Computed values

When the (001) face of AuCu in I41/amd (12.0-Å-thick slab) is calculated with r²SCAN (remark: doubtful), the N(E) within ~0.2 eV of E_F is 0.337 states/eV per atom.

We ran r²SCAN on Sr2N2Cl in C2/c and found that its N(E) within ~0.2 eV of E_F is 0.402 states/eV per atom.